| crystal | symmetry | functional | result | lab value |
|---|---|---|---|---|
| CuBiS2 | R-3m | r²SCAN | ρ 7.045 g/cc; average nearest-neighbor distance 2.655 Å; a 3.890 Å; unit-cell parameter c 18.17 Å; S-site bond length averaged over the 6 nearest neighbours 2.714 Å | CuBiS2 (emplectite, Pnma): density 6.38 g/cm³ (298 K) |
| GeSb2Se4 | I-4m2, #119 | r²SCAN | ρ 5.752 g/cc; average nearest-neighbor distance 2.817 Å; a 5.694 Å; unit-cell parameter c 11.26 Å; first-shell ⟨d⟩ at the Se site 2.839 Å | - |